crystal, case, method, remark, result
α-quartz SiO2(0001) with 9.7 geminal silanols per nm², "etch step (*O)2SiF2 + PF3(g) → (*O)SiF3 + *OPF2 (PF3 breaking the Si-O back bond), 1.44 nm² cell", r²SCAN+rVV10, -, "Δμ_⊥ per cell (initial surface → adsorbed products, outward positive) -0.07 e Å"
"Si₀.₅Ge₀.₅(100) with Si–OH and Ge–H on every dimer, alternating between the two sides of the row", "etch step (*Ge)(*GeH)(*Si)Si(OH) + HF(g) + H2O(g) → (*Ge)(*GeH)(*Si)SiF + H2O(g) + H2O(g) (HF replacing OH, with H2O as the proton's relay), initial d(Si–O) = 1.66 Å, d(Si–Si) = 2.36 Å, d(Si–Ge) = 2.40 and 2.47 Å at the reacting Si, 1.66 Å bond cleaved, 1.22 nm² supercell", r²SCAN+rVV10, one random arrangement of the alloy, "outward surface dipole change per cell from before to after the step, with any gas-phase product removed -0.12 e Å"
"Si(111), with one H on each top Si atom", "etch step (*Si)Si(OH)3 → *Si(OH) + Si(OH)2(g) (Si(OH)2 leaving), 1.15 nm² cell", r²SCAN+rVV10, -, "outward surface dipole change per cell from before to after the step, with any gas-phase product removed 0.01 e Å"
β-Si₃N₄(101̄0) with NH₂ at 4.5 × 10¹⁴ cm⁻² and NH at 4.5 × 10¹⁴ cm⁻², "reaction NH2* + aniline → NHPh* + NH3 (surface group's replacement), 1.32 nm² supercell", r²SCAN+rVV10, -, "Δμ_z per cell (z outward, surface after the step minus surface before, any gaseous product removed) -0.15 e Å"